First-principles data

formula; space group; functional; shear modulus [GPa]; Young's modulus [GPa]
Ti3CH2; R3m; DFT (r2SCAN); 103; 255